Calculated properties

crystal & symmetry & system & functional & result & experiment \\
\hline
6H-silicon carbide & P6_3mc & [11-20], [1-100] shear strain component = +3.6% & GLLB-SC & theoretical lowest direct bandgap 4.216 eV & unstrained SiC (cubic, F-43m): smallest direct gap 6.0 eV (300 K) \\
Mn4YBaP4 & P4/mmm & at 4.5 gigapascals & DFT-LDA & magnetic moment per atom 0.13 μ_B/atom & - \\
Sc3Au2Zn2Ge2 & Cm & - & DFT (PBEsol) & B0 103 GPa & - \\
Ga2Ru3B2 & Cmmm & - & r2SCAN meta-GGA & mass per unit volume 9.744 g/cm^3; nearest-neighbor distance averaged over all atoms 2.253 angstrom; a-axis lattice constant 3.041 angstrom; cell parameter along the b axis 17.85 angstrom; unit-cell parameter c 2.915 angstrom; avg. NN distance at the Ga site (14 neighbors) 2.740 angstrom & - \\